According to MACE-MPA-0 (machine-learned potential), the (11-20) AlInCu2Se4 surface in P-3m1, No. 164 (9.9-Å-thick slab) has a surface energy of 0.15 J/m^2. At the PBE level, the (11-20) MnLiS2 surface in R-3m, No. 166 (5.3-Å-thick slab) (remark: not the ground state) shows a work function of 4.61 eV. According to PBE, neutral aluminum on the antimony site in AlIn3P3Sb in Amm2, No. 38 (32-atom simulation cell) has a mean outward relaxation of the nearest neighbours around the defect of -0.073 Å and a largest displacement magnitude among host-lattice atoms of 0.171 Å. At the PBE level, a neutral Ti vacancy (10-fold site) in Ti2Ni2AlP in R3m (24-atom cell) shows a mean outward relaxation of the nearest neighbours around the defect of -0.032 Å and a largest displacement magnitude among host-lattice atoms of 0.336 Å. According to PBE, the (111) surface of Ni in Fm-3m (5.9 Å film) has a N(E) within ~0.2 eV of EF of 1.748 states/eV per atom, a spin polarization near the Fermi level of -82.63 % and a largest local magnetic moment (spin contribution) of 0.731 Bohr magnetons. At the PBEsol level, AuPt in P-6m2, No. 187 shows a N(E) within ~0.2 eV of EF of 0.506 states/eV per atom and a mean Fermi speed of 7.236 10⁵ m/s. According to LDA, the (100) MoTaN surface in P4/nmm, No. 129 (6.2-Å-thick slab) has a work function of 3.74 eV. According to MACE-MPA-0 (machine-learned potential), RuCoNi in P3m1 has a formation energy per atom of 0.16 eV/atom. In the lab, Au (Fm-3m) shows a mean surface energy of 1.41 J/m² (at melting point, in vacuum, zero creep). According to PBEsol, the (001) Au surface in Fm-3m, No. 225 (16.3-Å-thick slab) has a surface energy of 1.19 J/m^2. According to LDA, an isolated sheet of 6R-PbI2 (1 monolayer) has a formation energy per atom of -0.93 eV/atom. At the PBEsol level, the neutral aluminum vacancy in B2 AlRu (32-atom cell, Al-rich growth conditions) shows a formation energy of 4.58 eV. According to PBE+D3, Zn2Cd2Se3Te in Cm, No. 8 has a mh* (harmonic average over directions) of 0.193 m₀. According to PBE+D2, a sheet of Sc2SeTe2 in R-3m (3 layers) has a calculated energy band gap of 0.00 eV. According to r²SCAN, BiY3Cl12 in Im-3m, No. 229 has a formation energy per atom of -2.17 eV/atom. Experimentally, bulk RuP4 (h, triclinic, P-1) has a band gap of 0.64 eV (powder, 400 to 550 K, thermal gap, twice the resistivity activation energy, resistivity vs temperature). According to r²SCAN, the (010) surface of β-RuP4 in P-1 (13.2 Å film) has a calculated energy band gap of 0.28 eV. According to PBE, Ga4As3P in P-43m, No. 215 has an average volume per atom of 23.0 A^3/atom.